## NbRhCo4 [No. 216], spins parallel
DFT-PBEsol results
remark: doubtful
net spin moment: 0.93 μB/atom